First-principles data

clean Mo(110) surface, band of the symmetric C-H stretch of CH3 bonded to three Mo (one mode per cell) at the reacting site after the step AlMe2(OiPr) → AlMe(OiPr)* + Me*, 1.1 nm² per periodic cell | r2SCAN+rVV10 (remark: the product may have lower forms) | avg. bond length (stretching bonds): 1.121 Å | Cartesian IFC between the bonded atoms in the bond direction: 23.5 eV/Å²
α-cristobalite SiO₂(101) surface with 4.9 single silanol groups per nm², band of the S-H stretch of SH bonded to Mo (one mode per cell) at the reacting site after the step O-MoCl4* + H2S → O-MoCl3(SH)* + HCl (earlier: MoCl5 binds at O-H and loses Cl as HCl), 1.6 nm² per periodic cell | rev-vdW-DF2 (remark: the product may have lower forms) | avg. bond length (stretching bonds): 1.363 Å
β-Si₃N₄(0001) with surface densities of 6.0 nm⁻² for NH₂ and 6.0 nm⁻² for NH, band of the C-C stretch of CH2 bonded to two C (mixed with the bend of CH bonded to two C and Ru; C-C stretch of CH bonded to two C and Ru; one mode per cell) at the reacting site after the step Ru(chd)(CO)3 → Ru(chd)(CO)2* + CO (chd = 1,3-cyclohexadiene), 1.5 nm² per periodic cell | DFT (PBEsol) (remark: the product may have lower forms) | avg. bond length (stretching bonds): 1.510 Å
fully passivated Si(100)-2×1 with one NH₂ on each dimer atom along one side of the row and one H on each along the other, band of the Hf-N stretch of N bonded to two C and Hf (mixed with the motion of the slab's own bonds; the lower in wavenumber of 2 such; one mode per cell) at the reacting site after the step N-H* + Hf(NEtMe)4 → N-Hf(NEtMe)3* + HNEtMe, 1.2 nm² per periodic cell | rev-vdW-DF2 (remark: the product may have lower forms) | avg. bond length (stretching bonds): 2.080 Å